First-principles data

Q: What does HSE06 give for a Fe interstitial defect (Fe_i) in m-HfO2 (charge +3, spin 3/2, about Ci symmetry, nucleus: O with 1 Fe at 1.81 Å and 3 Hf at 2.19 to 2.29 Å, 1.81 Å from the atom with the most spin, mean of 2 alike)?
A: The isotropic ¹⁷O hyperfine coupling a is -2.80 MHz, the axial ¹⁷O hyperfine coupling b (A∥ = a + 2b) is 3.44 MHz, the quadrupole coupling eQVzz/h of ¹⁷O is -3.46 MHz, the field-gradient asymmetry η is 0.85, the net spin on the atom (in its Voronoi cell) is 0.065 electrons and the net s spin on the atom (in its PAW sphere) is 0.001 electrons.

Task: estimate the HSE06 result for the vacancy–H complex (Va_Si–H_i) in quartz (SiO2) (space group P3221) (charge +1, spin 1, about C1 symmetry, nucleus: O with 1 O at 1.21 Å, part of the defect and with the most spin).
Answer: isotropic ¹⁷O hyperfine coupling a -36.4 MHz, axial ¹⁷O hyperfine coupling b (A∥ = a + 2b) 47.8 MHz, quadrupole coupling eQVzz/h of ¹⁷O -8.42 MHz, field-gradient asymmetry η 0.03, net spin on the atom (in its Voronoi cell) 1.020 electrons and net s spin on the atom (in its PAW sphere) 0.014 electrons

Task: estimate the PBEsol on HSE06 geometries result for a vacancy of Al in θ-Al2O3 (space group C2/m) (charge +2, spin 3/2, on the Al site with 4 O at a mean 1.77 Å, about C1 symmetry, nucleus: O with 1 O at 1.32 Å and 2 Al at 1.92 to 2.10 Å, 5.35 Å from the atom with the most spin) (remark: a lower, rearranged state exists; the state is in doubt; the ground state is unsure).
Answer: isotropic ¹⁷O hyperfine coupling a -4.97 MHz, axial ¹⁷O hyperfine coupling b (A∥ = a + 2b) -17.6 MHz, quadrupole coupling eQVzz/h of ¹⁷O -13.6 MHz and net spin on the atom (in its Voronoi cell) 0.303 electrons